Ga4InCd (I-4m2, #119) was studied in vdW-DF-cx, where its D(E) averaged from about 0.4 eV below to about 0.4 eV above EF equals 0.401 states/eV per atom.
Bi3Al2Ga (Imm2, #44) (in the GaAl2Sb3 lattice) was studied in M11, where its computed VBM–CBM gap equals 3.68 eV.
Within MACE-MPA-0 (machine-learned potential), Zn2Cd2SSe3 (P3m1, #156) is found to have a C44 of 14.43 GPa, a VRH Poisson's ratio of 0.336, a polycrystalline longitudinal sound velocity of 3.839 km/s, a speed of sound (shear waves, polycrystal) of 1.909 km/s and a θD from the mean sound velocity of 215.5 K.
Ca2NaKBr6 (R3, #146) (in the KNaSr2Br6 lattice) was studied in r2SCAN meta-GGA (remark: without LO-TO splitting), where its top zone-centre optical mode equals 186 1/cm.
Li2K2SeTe (P4mm, #99) (+1.2% strain applied along the [110] axis) was studied in HSE06 hybrid DFT, where its computed VBM–CBM gap equals 3.23 eV.
Within DFT (PBEsol), CrTa4 (R-3m, #166) is found to have a D(E) averaged from about 0.2 eV below to about 0.2 eV above EF of 1.137 states/eV per atom.
Within AM05, PbNi5 (R32, #155) is found to have a D(E) averaged from about 0.2 eV below to about 0.2 eV above EF of 1.379 states/eV per atom, a near-EF spin polarization of -19.67 % and a highest spin magnetic moment among all atomic sites of 0.149 μB.
Mn2VO4 (C2/m) was studied in r2SCAN meta-GGA (remark: not the ground state), where its bulk modulus K equals 155 GPa.